Simulation summary

DFT (r2SCAN) run on Ca2MgAg4Ga3 (space group P-4m2) finished: lightness (L*) = 90, CIELAB a* = -4, CIELAB yellow-blue coordinate b* = 16, chroma C* = 16